DFT results

## Li2CaAg2As2 (lithium calcium silver arsenide) (space group R-3m), (10-11) surface plane, t_film = 7.5 Å
SCAN+rVV10 results
remark: doubtful: it includes the strain energy of another functional's geometry
surface energy γ: 0.98 J/m²